[Boltzmann equation in r2SCAN+rVV10] K4Sr28Sn11Bi28 (P222): share of the lattice thermal conductivity that is tunnelling between modes in r2SCAN with dispersion forces at 300 K = 49 %, ratio of the best direction's lattice thermal conductivity to the worst's at 300 K by the Boltzmann equation in r2SCAN = 1.25, lattice thermal conductivity in its worst direction at 300 K by the Boltzmann equation in r2SCAN = 0.26 W/(m K), mean width of the phonons, as a share of their frequency, in r2SCAN with dispersion forces at 300 K = 4.1 %, mean lattice thermal conductivity at 300 K by the Boltzmann equation in r2SCAN = 0.29 W/(m K)
[r2SCAN+rVV10] (1 0 0)-oriented BiRbCs2Te3 surface (P2_13): surface energy = 0.2 J/m²
[r2SCAN+U+rVV10] Ni4CuO5 (P-1): formation energy = -1.1 eV per atom
[r2SCAN+rVV10] IrSbAs (P2_1/c): computed band gap = 1.0 eV [experiment: IrSbAs (phase not stated): band gap 0.4 eV (ceramic, approximate thermal gap, sintered sample, data up to 800 K, resistivity versus temperature)]
[r2SCAN, from the Fermi surface] ZrScTe3 (Imm2): mean plasma frequency = 3.11 eV
[r2SCAN+rVV10] (0 1 3)-oriented AlGaTlI3 surface (P2_1/m): surface energy = 0.2 J/m²
[strained cells' stresses (r2SCAN+U)] WO3 (P2_1/c), temperature: 900, bands: hse06, carriers: electrons, doping: 19: longitudinal modulus, as AMSET was given it = 115 GPa
[r2SCAN+U] (1 0 0)-oriented Mo2O3 surface (Pbcn): ionization potential = 4.1 eV